Task: estimate the r2SCAN+SOC result for the (100) surface of In5P2As3 (C2) (9.5 Å film) (remark: doubtful: it includes the strain energy of another functional's geometry).
Answer: surface energy 0.90 J/m²

Task: estimate the r²SCAN result for the (110) RuCuGa2 surface (P4/mmm, #123) (8.8 Å thick).
Answer: surface energy 1.22 J/m²

Q: What does SCAN+rVV10 give for the (100) YCo2Si2 surface (I4/mmm, #139) (11.5 Å thick) (remark: doubtful: it includes the strain energy of another functional's geometry)?
A: The surface energy is 2.58 J/m².

Q: What does GGA-PBEsol give for the (001) facet of manganese hexafluorotitanate (MnTiF6) (Fm-3m, #225) (11.9 Å thick)?
A: The surface energy is 0.27 J/m².

Q: What does MACE-MPA-0 (machine-learned potential) give for the (001) CoPd2 surface (I4/mmm, #139) (5.5 Å thick)?
A: The surface energy is 1.33 J/m².

Q: What does r2SCAN+rVV10 give for the (001) TiTa2Ge3Si3 surface (C2, #5) (6.7 Å thick) (remark: doubtful: it includes the strain energy of another functional's geometry)?
A: The surface energy is 2.47 J/m².

Q: What does vdW-DF-cx give for the (001) CaMg4Au2 surface (P4_2/mnm, #136) (8.9 Å thick) (remark: doubtful: it includes the strain energy of another functional's geometry)?
A: The surface energy is 1.15 J/m².

Task: estimate the r²SCAN result for the (110) surface of Fe2CoNi (Pmmm) (6.1 Å film) (remark: doubtful: it includes the strain energy of another functional's geometry).
Answer: surface energy 2.31 J/m²

Q: What does GGA-PBEsol give for the (110) surface of Au4Ag5 (I4/mmm) (6.1 Å film)?
A: The surface energy is 1.11 J/m².

Task: estimate the GGA-PBEsol result for the (100) CoPTe surface (Pmn2_1, #31) (9.0 Å thick).
Answer: surface energy 1.19 J/m²

Q: What does GGA-PBEsol give for the (11-20) BaSrMgPd surface (R3m, #160) (6.9 Å thick)?
A: The surface energy is 0.56 J/m².

Q: What does r2SCAN+rVV10 give for the (110) CaAg2TeSe4 surface (Imma, #74) (14.1 Å thick) (remark: doubtful: it includes the strain energy of another functional's geometry)?
A: The surface energy is 0.41 J/m².

Q: What does PET-OMAD-S (machine-learned potential) give for the (001) Ba2Sr2Zn surface (I4/mmm, #139) (13.4 Å thick)?
A: The surface energy is 0.31 J/m².

Q: What does GGA-PBEsol give for the (100) Pd4BiAs3 surface (Imm2, #44) (9.7 Å thick)?
A: The surface energy is 0.84 J/m².

Task: estimate the PBEsol+D3(BJ) result for the (100) SrAu2SnS4 surface (I222, #23) (9.7 Å thick) (remark: doubtful: it includes the strain energy of another functional's geometry).
Answer: surface energy 0.90 J/m²

Task: estimate the HSE result for the (001) Ir2Rh surface (I4_1/amd, #141) (22.9 Å thick) (remark: doubtful: it includes the strain energy of another functional's geometry).
Answer: surface energy 3.03 J/m²